Compound; Space group; Functional; Enthalpy of formation [eV/atom]
In2TeSe; P63mc; MACE-MPA-0+D3(BJ) (machine-learned potential); -0.37